tetragonal AlAgMgCaS4 (I-4) by PET-OMAD-S+D3(BJ) (machine-learned potential) => Hill-averaged shear modulus GH 9.96 GPa, Young's modulus E in the Hill approximation 28.33 GPa, frequency of the highest optical mode at Γ in the computed cell 431.6 cm^-1, Poisson's ratio (Voigt–Reuss–Hill average) 0.423, longitudinal sound velocity vl (polycrystalline) 4.970 km/s, transverse sound velocity vt of the polycrystalline aggregate 1.817 km/s
monoclinic Sn6S2SeTe3 (C2/m) by HISS+SOC (remark: doubtful: so small a gap may close between the k-points) => calculated bandgap energy 0.07 eV